Simulation summary

Formula  Space group  System  Functional  Mean outward shift of the defect site's first shell of neighbours [Å]  Largest shift of a host atom [Å]
GaYGe  P3m1, No. 156  V_Y^×, 24-atom host supercell  r2SCAN  -0.069  0.117
SrZrCu10  Pmmm  neutral Cu vacancy (site 4 of 5), 24-atom cell  r2SCAN  -0.013  0.145